First-principles data

Pb2ZrTiO6 in No. 160, interstitial Cl atom (Cl_i) by DFT-r2SCAN (remark: this charge state isn't settled) -> nearest-neighbour distance d_NN of Cl (neighbour: Ti), charge -1 2.46 Å